| Compound | Functional | Remark | Result |
|---|---|---|---|
| melt-quenched amorphous Si–Li–O (30.8 at.% Si, 5 at.% Li and 64.2 at.% O) | r²SCAN+rVV10 | a learned potential made the glass | dens. 2.355 g/cm^3; Young's modulus E 75.2 GPa; mean coordination of the cations 3.95; mean bond length 1.669 Å; per-atom formation energy -2.93 eV per atom |
| melt-quenched amorphous Al–Ba–Mg–O (22.6 at.% Al, 17.3 at.% Ba, 4.4 at.% Mg and 55.7 at.% O) | r²SCAN+rVV10 | a learned potential made the glass | dens. 4.147 g/cm^3; Young's modulus E 65.0 GPa; mean coordination of the cations 5.19; mean bond length 2.314 Å; per-atom formation energy -3.18 eV per atom |
| melt-quenched amorphous Hf–Zr–Pb–O (18.8 at.% Hf, 13 at.% Zr, 2.4 at.% Pb and 65.9 at.% O) | r²SCAN+rVV10 | a learned potential made the glass | dens. 7.847 g/cm^3; Young's modulus E 127 GPa; mean coordination of the cations 6.36; mean bond length 2.145 Å; per-atom formation energy -3.58 eV per atom |
| melt-quenched amorphous Al–Hf–Ta–Ti–O (13.9 at.% Al, 11.8 at.% Hf, 4.9 at.% Ta, 4.2 at.% Ti and 65.2 at.% O) | r²SCAN+rVV10 | a learned potential made the glass | dens. 6.553 g/cm^3; Young's modulus E 144 GPa; mean coordination of the cations 5.61; mean bond length 1.972 Å; per-atom formation energy -3.37 eV per atom |
| melt-quenched amorphous GeSiS (atomic ratio Ge:Si:S = 17:33:50) | r²SCAN+rVV10 | a learned potential made the glass | dens. 2.416 g/cm^3; Young's modulus E 25.7 GPa; mean number of nearest neighbours 2.96; mean bond length 2.249 Å; per-atom formation energy -0.360 eV per atom |
| melt-quenched amorphous SnSbTeS (atomic ratio Sn:Sb:Te:S = 12:10:52:26) | r²SCAN+rVV10 | a learned potential made the glass | dens. 5.324 g/cm^3; Young's modulus E 23.0 GPa; mean number of nearest neighbours 2.65; mean bond length 2.725 Å; per-atom formation energy -0.0783 eV per atom |
| melt-quenched amorphous Si–Sr–Al–O (23.9 at.% Si, 10.8 at.% Sr, 2.6 at.% Al and 62.6 at.% O) | r²SCAN+rVV10 | a learned potential made the glass | dens. 3.058 g/cm^3; Young's modulus E 64.0 GPa; mean coordination of the cations 4.83; mean bond length 2.036 Å; per-atom formation energy -3.13 eV per atom |
| melt-quenched amorphous Si–B–O–N (24.3 at.% Si, 16.9 at.% B, 28.2 at.% O and 30.6 at.% N) | r²SCAN+rVV10 | a learned potential made the glass | dens. 2.398 g/cm^3; Young's modulus E 119 GPa; mean coordination of the cations 3.54; mean bond length 1.602 Å; per-atom formation energy -1.77 eV per atom |
| amorphous Si38Ge34Al28 oxide | r²SCAN+rVV10 | a learned potential made the glass | dens. 2.907 g/cm^3; Young's modulus E 66.7 GPa; mean coordination of the cations 4.10; mean bond length 1.709 Å; per-atom formation energy -2.55 eV per atom |
| melt-quenched amorphous Si–Al–B–La–O–N (20.8 at.% Si, 11 at.% Al, 4.5 at.% B, 4.5 at.% La, 35 at.% O and 24.3 at.% N) | r²SCAN+rVV10 | a learned potential made the glass | dens. 3.279 g/cm^3; Young's modulus E 128 GPa; mean coordination of the cations 4.26; mean bond length 1.868 Å; per-atom formation energy -2.26 eV per atom |
| melt-quenched amorphous Zr–Al–O–N (21.2 at.% Zr, 15.3 at.% Al, 59.7 at.% O and 3.8 at.% N) | r²SCAN+rVV10 | a learned potential made the glass | dens. 4.704 g/cm^3; Young's modulus E 143 GPa; mean coordination of the cations 5.62; mean bond length 2.030 Å; per-atom formation energy -3.34 eV per atom |
| amorphous Sr39Ta31Zr30 oxide | r²SCAN+rVV10 | a learned potential made the glass | dens. 5.894 g/cm^3; Young's modulus E 78.7 GPa; mean coordination of the cations 6.33; mean bond length 2.279 Å; per-atom formation energy -3.37 eV per atom |
| melt-quenched amorphous Ti–Bi–Ga–Ta–O (17.1 at.% Ti, 10.4 at.% Bi, 6.1 at.% Ga, 2.1 at.% Ta and 64.3 at.% O) | r²SCAN+rVV10 | a learned potential made the glass | dens. 6.032 g/cm^3; Young's modulus E 89.4 GPa; mean coordination of the cations 5.46; mean bond length 2.058 Å; per-atom formation energy -2.59 eV per atom |
| melt-quenched amorphous Zr–Ti–O (23 at.% Zr, 10.3 at.% Ti and 66.7 at.% O) | r²SCAN+rVV10 | a learned potential made the glass | dens. 5.031 g/cm^3; Young's modulus E 142 GPa; mean coordination of the cations 6.32; mean bond length 2.082 Å; per-atom formation energy -3.55 eV per atom |
| melt-quenched amorphous Hf–Zr–Ta–O (21.9 at.% Hf, 6.9 at.% Zr, 3.9 at.% Ta and 67.3 at.% O) | r²SCAN+rVV10 | a learned potential made the glass | dens. 8.536 g/cm^3; Young's modulus E 140 GPa; mean coordination of the cations 6.45; mean bond length 2.099 Å; per-atom formation energy -3.62 eV per atom |
| melt-quenched amorphous GeSeS (atomic ratio Ge:Se:S = 19:18:63) | r²SCAN+rVV10 | a learned potential made the glass | dens. 2.887 g/cm^3; Young's modulus E 12.4 GPa; mean number of nearest neighbours 2.38; mean bond length 2.219 Å; per-atom formation energy -0.116 eV per atom |
| melt-quenched amorphous Al–Hf–Zr–Si–O (28.6 at.% Al, 3.8 at.% Hf, 3.8 at.% Zr, 1.9 at.% Si and 61.9 at.% O) | r²SCAN+rVV10 | a learned potential made the glass | dens. 4.142 g/cm^3; Young's modulus E 149 GPa; mean coordination of the cations 4.85; mean bond length 1.880 Å; per-atom formation energy -3.31 eV per atom |
| melt-quenched amorphous Si–Al–Zr–O (20.7 at.% Si, 10.5 at.% Al, 3.9 at.% Zr and 64.9 at.% O) | r²SCAN+rVV10 | a learned potential made the glass | dens. 2.751 g/cm^3; Young's modulus E 75.9 GPa; mean coordination of the cations 4.22; mean bond length 1.735 Å; per-atom formation energy -3.06 eV per atom |
| amorphous Ge22As6Te49Se23 | r²SCAN+rVV10 | a learned potential made the glass | dens. 5.076 g/cm^3; Young's modulus E 19.0 GPa; mean number of nearest neighbours 2.55; mean bond length 2.583 Å; per-atom formation energy -0.0119 eV per atom |
| melt-quenched amorphous GeSiAsTe (atomic ratio Ge:Si:As:Te = 12:26:14:48) | r²SCAN+rVV10 | a learned potential made the glass | dens. 4.573 g/cm^3; Young's modulus E 22.8 GPa; mean number of nearest neighbours 2.89; mean bond length 2.537 Å; per-atom formation energy 0.0539 eV per atom |
| melt-quenched amorphous Si–Ba–O–N (35.3 at.% Si, 5.3 at.% Ba, 26.8 at.% O and 32.7 at.% N) | r²SCAN+rVV10 | a learned potential made the glass | dens. 3.256 g/cm^3; Young's modulus E 123 GPa; mean coordination of the cations 4.47; mean bond length 1.974 Å; per-atom formation energy -1.91 eV per atom |
| a-CoZrBP (atomic ratio Co:Zr:B:P = 56:8:18:18) | r2SCAN | a learned potential made the glass | dens. 7.377 g/cm^3; mean number of nearest neighbours 11.1; mean bond length 2.438 Å; per-atom formation energy -0.281 eV per atom |
| melt-quenched amorphous GeSiSbSe (atomic ratio Ge:Si:Sb:Se = 23:18:18:41) | r²SCAN+rVV10 | a learned potential made the glass | dens. 4.394 g/cm^3; Young's modulus E 28.3 GPa; mean number of nearest neighbours 3.02; mean bond length 2.479 Å; per-atom formation energy -0.132 eV per atom |
| melt-quenched amorphous Si–Al–La–O (27.9 at.% Si, 3.4 at.% Al, 3.1 at.% La and 65.6 at.% O) | a learned potential | - | dens. 2.607 g/cm^3; atomic density 66.68 atoms/nm³; average cation CN 4.228 |